{"compound": "Hf₇CeO₁₆", "space_group": "No. 2", "system": "(1 1 -3)-oriented surface, outermost layer 4 O, subsurface 4 O and 3 O", "method": "r2SCAN", "outward relaxation of surface O atoms relative to the slab center [Å]": -0.01}
{"compound": "PrPdPb", "space_group": "P-62m", "system": "(10-10) surface, ending in Pr over Pd", "method": "r2SCAN", "outward relaxation of surface Pr atoms relative to the slab center [Å]": -0.23}
{"compound": "Cs₂H₂SiP₄O₁₄", "space_group": "No. 2", "system": "(0 0 1)-oriented surface, outermost layer Cs, subsurface O and O", "method": "r2SCAN", "outward relaxation of surface Cs atoms relative to the slab center [Å]": -0.42}
{"compound": "La5Ti4O15", "space_group": "P-3c1", "system": "(0001) surface, ending in La over 3 O", "method": "r2SCAN", "outward relaxation of surface La atoms relative to the slab center [Å]": -0.31}
{"compound": "ReBa₂NaO₆", "space_group": "No. 225", "system": "(1 1 0)-oriented surface, outermost layer 2 O, subsurface NaBa₂ReO₂", "method": "r2SCAN", "outward relaxation of surface O atoms relative to the slab center [Å]": -0.11}
{"compound": "NaCuSO₄F", "space_group": "No. 15", "system": "(1 1 0)-oriented surface, outermost layer O, subsurface Na", "method": "r2SCAN", "outward relaxation of surface O atoms relative to the slab center [Å]": -0.25}
{"compound": "Al₂Y₆O", "space_group": "No. 225", "system": "(1 1 0)-oriented surface, outermost layer a half-occupied layer of Y, subsurface Y₂Al₂O", "method": "r2SCAN", "outward relaxation of surface Y atoms relative to the slab center [Å]": -0.07}
{"compound": "Zn₂SrSb₂", "space_group": "No. 164", "system": "(10-10)-oriented surface, outermost layer a half-occupied layer of Sr, subsurface ZnSb", "method": "r2SCAN+rVV10", "outward relaxation of surface Sr atoms relative to the slab center [Å]": -0.20}
{"compound": "SnTe2", "space_group": "Pbca", "system": "(001) surface, ending in Te over Sn", "method": "r2SCAN+rVV10", "outward relaxation of surface Te atoms relative to the slab center [Å]": -0.08}
{"compound": "HgHf₂", "space_group": "No. 139", "system": "(1 0 1)-oriented surface, outermost layer a half-occupied layer of Hg, subsurface Hf", "method": "r2SCAN", "outward relaxation of surface Hg atoms relative to the slab center [Å]": -0.10}
{"compound": "Ga₄Co₃", "space_group": "No. 166", "system": "(10-11)-oriented surface, outermost layer Ga, subsurface Co, Ga, Co, Ga and Co", "method": "r2SCAN", "outward relaxation of surface Ga atoms relative to the slab center [Å]": -0.09}
{"compound": "orthorhombic Bi₂Se₃", "space_group": "No. 62", "system": "(2 0 1)-oriented surface, outermost layer Se, subsurface Bi", "method": "r2SCAN+rVV10", "outward relaxation of surface Se atoms relative to the slab center [Å]": -0.10}
{"compound": "Pd₂TbSi₂", "space_group": "No. 139", "system": "(1 0 3)-oriented surface, outermost layer Pd, subsurface Si", "method": "r2SCAN", "outward relaxation of surface Pd atoms relative to the slab center [Å]": -0.27}
{"compound": "C15 Pt₂La", "space_group": "No. 227", "system": "(1 1 0)-oriented surface, outermost layer a half-occupied layer of Pt, subsurface LaPt", "method": "r2SCAN", "outward relaxation of surface Pt atoms relative to the slab center [Å]": -0.24}
{"compound": "CaGaGe", "space_group": "P63/mmc", "system": "(10-14) surface, ending in Ga over Ge, Ge, Ga and 4 Ca", "method": "r2SCAN", "outward relaxation of surface Ga atoms relative to the slab center [Å]": -0.33}
{"compound": "defect chalcopyrite Al₂HgTe₄", "system": "(1 0 0)-oriented surface, outermost layer Te, subsurface a half-occupied layer of Te and HgAl₂", "method": "r2SCAN+rVV10", "outward relaxation of surface Te atoms relative to the slab center [Å]": 0.17}
{"compound": "VO", "space_group": "No. 59", "system": "(1 0 1)-oriented surface, outermost layer VO, subsurface VO", "method": "r2SCAN+U", "outward relaxation of surface O atoms relative to the slab center [Å]": -0.01, "outward relaxation of surface V atoms relative to the slab center [Å]": -0.05}
{"compound": "anti-Th3P4-type Bi₃Pr₄", "system": "(1 0 0)-oriented surface, outermost layer a half-occupied layer of Bi, subsurface 2 Pr", "method": "r2SCAN+rVV10", "outward relaxation of surface Bi atoms relative to the slab center [Å]": -0.09}
{"compound": "C₁₀H₁₂MnN₂O₆", "space_group": "No. 15", "system": "(1 1 0)-oriented surface, outermost layer H (out of NH₂), subsurface H (out of CH), H (out of OH), C (out of C₂H), C, H, H, CH (out of C₂H), O (out of OH), C (out of CH), NH (out of NH₂) and CO", "method": "r2SCAN+rVV10", "outward relaxation of surface H atoms relative to the slab center [Å]": 0.02}
{"compound": "CdBeS2", "space_group": "Pmc21", "system": "(110) surface, ending in CdBeS over S", "method": "r2SCAN", "outward relaxation of surface Be atoms relative to the slab center [Å]": -0.56, "outward relaxation of surface Cd atoms relative to the slab center [Å]": -0.34, "outward relaxation of surface S atoms relative to the slab center [Å]": -0.04}
{"compound": "GdCu2Sn2", "space_group": "P4/nmm", "system": "(102) surface, ending in Cu over Gd", "method": "r2SCAN", "outward relaxation of surface Cu atoms relative to the slab center [Å]": -0.84}
{"compound": "LaZnSbS", "space_group": "R-3m", "system": "(10-11) surface, ending in Sb over Zn", "method": "r2SCAN+rVV10", "outward relaxation of surface Sb atoms relative to the slab center [Å]": 0.17}
{"compound": "SnBa₂SbSe₅", "space_group": "No. 36", "system": "(1 0 0)-oriented surface, outermost layer a half-occupied layer of SnBa2SbSe5, subsurface SnBa2SbSe5", "method": "r2SCAN+rVV10", "outward relaxation of surface Ba atoms relative to the slab center [Å]": -0.44, "outward relaxation of surface Sb atoms relative to the slab center [Å]": -0.60, "outward relaxation of surface Sn atoms relative to the slab center [Å]": 0.20}
{"compound": "GaAg₂PdY₄", "space_group": "No. 166", "system": "(0001)-oriented surface, outermost layer a half-occupied layer of Pd, subsurface Y", "method": "r2SCAN", "outward relaxation of surface Pd atoms relative to the slab center [Å]": -0.55}